Simulation summary

α-cristobalite SiO2(101) with 4.9 single silanols per nm², etch step (*NH)(*O)2SiF + HF(g) + H2O(g) → (*O)2SiF2···*NH2 + H2O(g) (HF adding across the Si-N back bond, with H2O as the proton's relay; NH in place of one of the site's O neighbours), 1.63 nm² cell by r2SCAN+rVV10 → Bader atomic charge of the reacting silicon atom in the transition-state structure 3.35 e, Bader atomic charge of the reacting nitrogen atom in the transition-state structure -1.91 e, Bader atomic charge of the reacting fluorine atom in the transition-state structure -0.85 e, Bader atomic charge of the reacting oxygen atom in the transition-state structure -1.22 e
the reaction SiHBr* → SiH* + Br* on Si-terminated hexagonal MoSi2(10-11) by r2SCAN+rVV10//rev-vdW-DF2 (remark: not checked against measurements; the surface itself rearranges) → reaction energy for separately adsorbed reactants and products -0.70 eV
amorphous phase of InGaZnO$_4$ (270 K/ps quench), O atom (bonded to 2 In and 1 Ga; to 2 In, 1 Ga and 1 Zn without the defect; 2.37 Å from the defect) at interstitial H (charge -1; as H on metal; nearest metals Zn at 1.6 Å, In at 1.8 Å, Ga at 2.5 Å, Zn at 3.0 Å and In at 3.2 Å) by HSE06 on r2SCAN geometries (remark: such values missed their lab check; a learned potential made the glass; usually not the lowest form at this charge) → ¹⁷O NMR quadrupolar coupling parameter C_Q 5.92 MHz
a-Si$_3$N$_4$ with 4.3 NH$_2$/nm² and 4.3 NH/nm², reaction Mo(CO)6 → Mo(CO)5* + CO at a full inhibitor layer of benzenethiol (bound by PhSH + NH2* → C6H5S* + NH3; 3.4 per nm²), less one molecule per cell,, 1.16 nm² supercell by rev-vdW-DF2//r2SCAN+rVV10 (remark: not checked against measurements; an unconfirmed saddle; its edge-sharing tetrahedra may be unusually reactive; one patch of a glass that a learned potential made; the slab has a lower form) → transition-state energy referenced to the reactants at infinite separation 1.03 eV, barrier height measured from the adsorbed state 1.43 eV, transition-state destabilization by the inhibitor (positive if raised), inhibited minus uninhibited surface at their respective best sites 0.37 eV
a-InGaZnO (In:Ga:Zn = 2:3:1), Ga atom (with a share of the trapped electrons; neighbours O at 1.83, 1.87 and 1.90 Å; nearest metal Ga at 2.59 Å; 1.48 Å from the defect) at an O vacancy (charge 0; the missing O was bonded to 1 In and 2 Ga; nearest metals Ga at 1.5 Å, Ga at 1.5 Å, In at 2.3 Å, Ga at 2.7 Å and Ga at 3.5 Å) by r2SCAN ΔSCF (remark: not checked against measurements; a learned potential made the glass) → ΔE$_B$(Ga 2p) with respect to the pristine-film Ga average -0.38 eV
clean ruthenium (0001) surface, reaction SiMe3(NHSiMe3) → C6H18NSi2* + H* (by C-H scission; SiMe3(NHSiMe3) = hexamethyldisilazane), 1.01 nm² supercell by rev-vdW-DF2//r2SCAN+rVV10 (remark: r2SCAN+rVV10 missed its lab check on barriers) → barrier height measured from the adsorbed state 0.42 eV, transition-state energy referenced to the reactants at infinite separation -0.34 eV
TaI$_5$* + AlH$_2$* → TaI$_4$* + AlH$_2$I* step on the (110) surface of Al$_3$Ta with Al termination by harmonic transition-state theory on RPBE//rev-vdW-DF2 (remark: a lower minimum lies just before the saddle; further bonds break past the saddle) → log10 of the forward rate coefficient in s⁻¹ per surface site at 200 °C, for unit coverages of the reactants 10.6, log10 of the forward rate coefficient in s⁻¹ per surface site at 300 °C, for unit coverages of the reactants 10.9, log10 of the forward rate coefficient in s⁻¹ per surface site at 400 °C, for unit coverages of the reactants 11.1
clean tungsten (110) surface, reaction [C8H20NSi]* + HfCl4 → Cl* + [C8H20NSi]HfCl3* at a full inhibitor layer of butyl(dimethylamino)dimethylsilane (bound by SiMe2(nBu)(NMe2) → SiC8H20N* + ½ H2; 2.0 per nm²), 1.48 nm² supercell by rev-vdW-DF2//r2SCAN+rVV10 (remark: not checked against measurements; from a constrained structure, not a true saddle) → transition-state energy referenced to the reactants at infinite separation 0.81 eV, barrier height measured from the adsorbed state 1.17 eV
pristine Si(001)(2×1), band of the bend of SiH bonded to three Si (2 modes per cell) at the reacting site after the step AsH3(g) → AsH2* + H* (at the two atoms of one dimer (bare Si and bare Si)), cell area 2.4 nm² by r2SCAN+rVV10 (remark: the product may have lower forms) → harmonic frequency ω of the band's lowest-frequency mode 615 cm^-1, harmonic vibrational frequency of the band's highest mode 623 cm^-1
a-InGaZnO (In:Ga:Zn = 2:2:1), Ga atom (bonded to 4 O; 3.45 Å from the defect) at interstitial H (charge -1; as a hydroxyl; nearest metals In at 2.6 Å, In at 2.6 Å, In at 2.8 Å, Zn at 3.1 Å and In at 3.2 Å) by HSE06 on r2SCAN geometries (remark: such values missed their lab check; a learned potential made the glass; metals trap two of the electrons, and in HSE06 such forms are almost never as stable as charge +1; includes a lasting rearrangement of the glass) → ⁷¹Ga NMR quadrupolar coupling parameter C_Q -14.0 MHz
monoclinic ZrO$_2$, $\mathrm{Fe_{Zr}}$ defect by HSE06 (remark: less sure for a partly filled d or f shell; the host's gap may be too narrow; this method missed its lab check) → charge-state transition level (2+/0) referenced to the VBM 0.63 eV, charge-state transition level (2+/0) under the CBM 4.64 eV, charge-state transition level (0/1-) referenced to the VBM 0.76 eV, charge-state transition level (0/1-) under the CBM 4.51 eV, charge-state transition level (1-/2-) referenced to the VBM 3.46 eV, charge-state transition level (1-/2-) under the CBM 1.81 eV
amorphous Hf2Si2O5N2, reaction Si-N + H2O → Si-OH + H-N of one molecule with one Si-N bond, at one 1.7 Å bond picked as typical, with the attacked Si bonded to 2 O and 2 N, and the leaving N to 3 Si at angles of 122° and 123° to the bond by r2SCAN+rVV10 (remark: this method missed its lab check on reaction energies; a learned potential made the glass; other bonds change too; the search is unsure in glasses with a metal; the attacked bond doesn't fully break) → energy change on reaction, starting from the free gas and the gas-free glass (negative when favoured) 0.28 eV
layered hexagonal (held flat) AlN with Sc on 41.7% of the cation sites, stress-free, one quasi-random Al28Sc20N48 cell by PBEsol (remark: not checked against measurements) → energy referenced to the wurtzite polymorph 6.3 meV per formula unit
Al1 N1 (space group P6$_3$mc, #186), ordered alloy with Sc substituting for 1 of 4 Al atoms, wurtzite phase, neutral Al$_3$ScN$_4$ cell with P3m1 symmetry, Sc ordered in complete (0001) layers, under uniaxial tensile stress along [0001] by PBEsol → σ$_{true}$ (tension, ε = 15%) 33.8 GPa, σ$_{true}$ (tension, ε = 17.5%) 34.3 GPa, σ$_{true}$ (tension, ε = 18.8%) 33.6 GPa, σ$_{true}$ (tension, ε = 20%) 31.5 GPa
O(2×1)/Mo(110) with threefold-hollow adsorption at θ_O = 0.5, N atom (in C9H17HfN2; bonded to 2 C and Hf) of reacted HfCp(NMe2)3 (split into C9H17HfN2 (on Mo and O) and C2H6N (on Mo)), surface coverage 0.89 nm⁻² by r2SCAN ΔSCF on r2SCAN+rVV10 geometries (remark: not checked against measurements; other products may be lower; the hole is probably overscreened in this small cell) → N 1s core-level shift (CLS) referenced to N with 2 C and one Hf as bonded neighbors in the free CpHf(NMe2)3 molecule, corrected by adding the work function of the adsorbate-free surface 0.04 eV, final-state (screening) part of the N 1s shift (relative to N bonded to 2 C and Hf in gaseous HfCp(NMe2)3, after adding the adsorbate-free surface's work function) -1.58 eV
amorphous HfO$_2$ with an areal OH density of 6.7 groups/nm², reaction O-H* + SiMe3(NMe2) → O-SiMe3* + HNMe2 (first ligand exchange), 1.19 nm² surface cell by r2SCAN+rVV10 (remark: one patch of a glass that a learned potential made) → ΔZPE_ads before reaction 0.01 eV, zero-point energy correction to the reaction energy from the separated reactants to the separated products 0.06 eV